Calculated properties

Within DFT-r2SCAN, an O atom (bonded to 1 In and 2 Zn; 2.87 Å from the defect) at an O vacancy (charge +2; the missing O was bonded to 1 In, 1 Ga and 1 Zn; nearest metals Zn at 2.1 Å, In at 2.5 Å, Ga at 3.0 Å, Ga at 3.1 Å and Ga at 3.5 Å) in InGaZnO<sub>4</sub> (amorphous, quench rate = 270 K/ps) (remark: such values missed their lab check; a learned potential made the glass) is found to have a C_Q (e²qQ/h) of ¹⁷O of -2.69 MHz and an EFG asymmetry parameter η of 0.64.